DFT-r2SCAN gives Ru2CoSn (Fm-3m) (remark: doubtful) a compression modulus of 210 GPa. SevenNet-0 (machine-learned potential) predicts that NiPdSi2 (P21/m) has a compression modulus of 156 GPa. MACE-MPA-0 (machine-learned potential) predicts that TaNb2VO10 (P-4) (remark: doubtful) has a compression modulus of 72 GPa. SevenNet-l3i5 (machine-learned potential) gives Co2Ni2PtSi3 (Pm) (remark: doubtful: it relaxed to a cell whose proportions differ from the given one's by over 8%) a compression modulus of 156 GPa. PET-OMat-S (machine-learned potential) predicts that Li7VO6 (R3) has a compression modulus of 94 GPa. PET-OMat-S (machine-learned potential) predicts that GeNiSi (F-43m) has a compression modulus of 131 GPa. PET-OMat-S (machine-learned potential) predicts that SnGe2Si3N8 (Pm) has a compression modulus of 150 GPa. SevenNet-0 (machine-learned potential) predicts that WMoN2 (Pmm2) has a compression modulus of 335 GPa.